1. Si₃CGe₂ (P3m1), neutral Ge vacancy (V_Ge) (site 2 of 2), 24-site supercell, all Δμ = 0 relative to the elemental phases: DFT-r2SCAN (remark: doubtful: it includes the strain energy of another functional's geometry) energy of formation 1.78 eV